Simulation summary

Q: What does DFT-HSE06 give for ZnNiGe2O6 (C2/c, no. 15)?
A: The calculated minimum direct energy gap is 3.71 eV.

Task: estimate the r2SCAN+U+rVV10 result for Li2SnVBr6 (R3).
Answer: calculated minimum direct energy gap 2.75 eV and calculated SOC-corrected band gap 2.69 eV